Mo3Cr [P4/nmm] | r2SCAN | calculated density: 9.36 g/cm^3 | decomposition energy (negative if stable): 89 meV/atom | cohesive energy per atom: 5.01 eV per atom | DOS at E$_{F}$: 0.34 per eV per atom